Computed values

HSE06@PBE predicts that the (010) surface of Sn2Ge3S2Te3 in Cm (4.1 Å film) has an ionization energy of 4.97 eV.

PBE+D3(BJ) gives a free-standing 2D crystal of Zr2Se3S in #8 (1 layer) a hole mass (harmonic mean over directions) of 0.183 m_e.

DFT-PBEsol gives carbon on the nitrogen site (C_N) (next to 1 Ge and 2 Si) in GeSi5N8 in #82 (6.25% C) a net spin moment of the cell of 0.999 μB and a largest spin moment on one atom of 0.347 μB.

DFT (LDA) predicts that a neutral vacant sulfur site (Va_S) (site 3 of 6) in Cd5HgS6 in #8 (24-atom cell, from the pure elements) (remark: doubtful: it includes the strain energy of another functional's geometry) has a formation energy of 3.16 eV.

PBE+D3 gives the (100) facet of stishovite (SiO2) in #136 (6.4 Å film) (remark: doubtful: it includes the strain energy of another functional's geometry) a surface energy of 1.31 J/m2. Experimentally, SiO2 (amorphous) has a mean surface energy of 0.27 J/m² (surface enthalpy).

HSE06@PBE gives the (11-20) facet of B4 MgSe (8.4 Å film) an ionization energy of 6.97 eV.

PBE+D4 predicts that the (11-20) facet of BaCd2Sb2 in #164 (9.7 Å film) has an ionization energy of 3.79 eV.

PET-MAD-S 1.6+D3(BJ) (machine-learned potential) gives BiSb2AsSeTe5 in #8 a formation energy of -0.14 eV/atom.

optB88-vdW gives LaCrGe3 in #194 (remark: doubtful: it includes the strain energy of another functional's geometry) a formation energy of -0.44 eV/atom.

DFT (LDA) predicts that Ca4SiI4 in #215 has a hole mass (harmonic mean over directions) of 0.510 m_e and a highest zone-centre vibration of the computed cell of 236.6 cm⁻¹.

SevenNet-l3i5 (machine-learned potential) gives the (100) surface of Th2S3-type Ti2O3 in Pnma (3.9 Å film) a surface energy of 0.79 J/m2.

DFT-HSE06 predicts that the (001) facet of SnGeO4 in #14 (9.8 Å film) has a theoretical band gap of 2.20 eV.

DFT-PBEsol predicts that Zn2Al3 in #2 has a density of states within about 0.4 eV of the Fermi level of 0.348 states/eV per atom.

PET-OMat-S+D3(BJ) (machine-learned potential) gives W2MoS3Se3 in #8 a volume of 18.8 Å³/atom.

revPBE predicts that the (110) surface of NiH in Fm-3m (21.1 Å film) has a theoretical band gap of 0.00 eV.

DFT-PBE gives InAl4Sb5 in #44 a bulk modulus of 47 GPa.

DFT (LDA) predicts that a free-standing 2D crystal of SnPtS4 in #10 (1 layer) has an electron affinity of 5.10 eV.

DFT-PBEsol predicts that the (110) facet of beta-CoGa (12.2 Å film) has a work function of 4.92 eV.

DFT-r2SCAN gives indium on the germanium site (In_Ge) in GeSiO4 in #65 (1 in 4) a substitution energy of 3.41 eV.

rVV10 predicts that Re substituting for Mo in WMoS2Te2 in P-6m2 (under -1.6% of biaxial strain in the (0001) plane (on the ordered crystal's own axes), 1 in 4) has a lattice constant a of 3.344 Å, a lattice constant c of 13.39 Å, a mean distance from the doped site to its 6 nearest neighbours of 2.435 Å and a change in volume per atom of -0.313 %.

DFT (LDA) gives a neutral vacant aluminum site (Va_Al) in AgAl in #187 (under +0.8% of biaxial strain in the (0001) plane, 36-atom cell) (remark: doubtful) a density of states within about 0.4 eV of the Fermi level of 0.242 states/eV per atom.

PBE+D3 predicts that neutral hydrogen at an interstitial site (H_i) in w-BN (36-atom cell, N-rich) (remark: doubtful: it includes the strain energy of another functional's geometry) has a formation energy of 5.08 eV.

HSE06@PBE gives a free-standing 2D crystal of Ga2TeS a theoretical band gap of 2.23 eV.

DFT-PBEsol predicts that the (110) facet of zinc-blende SiGe (5.9 Å film, hydrogen-capped) has a distance between the film's outermost nuclei other than H of 3.863 Å and a shortest distance between two atoms other than H of 2.383 Å.

AM05 gives a neutral vacant nitrogen site (Va_N) (next to 3 Nb and 3 Ta) in ZrTa2Nb3N6 in #8 (36-atom cell, from the pure elements) (remark: doubtful: it includes the strain energy of another functional's geometry) a formation energy of 3.16 eV.

PBE+D3 predicts that LiSrAlIn2P4 in #111 has a formation energy of -0.56 eV/atom.

DFT-PBE predicts that L12 AlCu3 has a volume of 12.6 Å³/atom.

HSE06@PBE gives a neutral O vacancy (site 3 of 3) in Ta2O5 in Pbam (28-atom cell) a theoretical widest gap near the Fermi level of 3.052 eV and a theoretical gap between filled and empty levels of 1.972 eV. When Ta2O5 (phase not stated) is measured, the band gap is 4.0 eV (n-type).

vdW-DF-cx predicts that neutral antisite indium on the bismuth sublattice (In_Bi) in In5Bi in #166 (24-atom cell) has a density of states within about 0.4 eV of the Fermi level of 0.410 states/eV per atom.

DFT-r2SCAN predicts that the (100) facet of C11b Hf2Cu (7.8 Å film) has a density of states within about 0.2 eV of the Fermi level of 0.898 states/eV per atom.

DFT-PBEsol gives the (110) facet of PdNiSi2 in #25 (6.8 Å film) a density of states within about 0.2 eV of the Fermi level of 0.327 states/eV per atom.

DFT (LDA) gives a free-standing 2D crystal of WS2 in #194 (4 layers) a hole mass (harmonic mean over directions) of 0.631 m_e.